| Crystal | Symmetry | System | Functional | Result |
|---|---|---|---|---|
| triclinic Pt2Se2ClF3 | P1 | cell parameters taken from Pt2Te2ClF3 | DD-r²SCANH | calculated smallest valence-to-conduction band gap at the same k-point 2.968 eV |
| trigonal TlGeSbI6 | P312 | - | HSE06 | calculated smallest valence-to-conduction band gap at the same k-point 2.183 eV |
| monoclinic AuPS2 | Pm | (100) plane strained biaxially by +2% | HSE06+D3 | calculated smallest valence-to-conduction band gap at the same k-point 1.575 eV; strain-induced change in total energy 7.380 meV atom⁻¹; mean in-plane normal stress in the tension-positive convention 2.345 GPa |
| monoclinic K2PbSTe | P21/m | +2.4% shear deformation between [100] and [010] | AM05 | calculated smallest valence-to-conduction band gap at the same k-point 1.410 eV |
| tetragonal RbMgAgTe2 | I-4m2 | - | HSE06 | calculated smallest valence-to-conduction band gap at the same k-point 2.366 eV |
| InAl3PAs3 | Pmm2 | - | r²SCAN+D3(BJ)-ATM | calculated smallest valence-to-conduction band gap at the same k-point 1.671 eV |
| tetragonal ordered Hf0.5Ti0.5O2 | P-421m | - | WC | calculated smallest valence-to-conduction band gap at the same k-point 2.488 eV |
| rhombohedral ordered Sc0.4Ga0.2Al0.4N | R-3m | - | r²SCAN0 | calculated smallest valence-to-conduction band gap at the same k-point 3.739 eV |